[r2SCAN] rhombohedral Sm(HCO2)3 [R3m]: electron effective mass in the ab plane = 1.2 m0, c-axis electron effective mass = 1.6 m0
[r2SCAN] orthorhombic Mo2PdPt3 [Pmm2]: average Bader volume per Mo atom = 12.8 Å^3, average Bader volume per Pd atom = 14.7 Å^3, average Bader volume per Pt atom = 16.6 Å^3
[r2SCAN] rhombohedral BBa2Pd6Si [R-3m]: bulk modulus = 102 GPa
[r2SCAN] monoclinic IrS2SeY4 [P2/m]: interband contribution to ε2 at 0.5 eV = 47, interband contribution to ε2 at 0.75 eV = 19, interband contribution to ε2 at 1 eV = 7.8, interband contribution to ε2 at 1.25 eV = 5.4, interband contribution to ε2 at 1.5 eV = 3.9, interband contribution to ε2 at 2 eV = 3.0
[r2SCAN] monoclinic AlO4V [P2/c]: mean atomic volume = 9.1 Å3/atom
[r2SCAN] Fe3Co5 [I4mm]: density of states at the Fermi level = 0.72 per eV per atom
[r2SCAN] rhombohedral AgCu2Sc4Zn [R-3m] (remark: metallic, and in good metals electrons carry most of the heat): K/G = 2.19, vl = 5.13 km s⁻¹, speed of sound (transverse waves) = 2.73 km s⁻¹, average acoustic velocity = 3.05 km s⁻¹, Debye temperature θD = 346 K, minimum lattice thermal conductivity = 0.85 W/(m K)
[r2SCAN] Hf6In5Sb [Cmmm]: interband contribution to ε2 at 3 eV = 15, interband contribution to ε2 at 5 eV = 11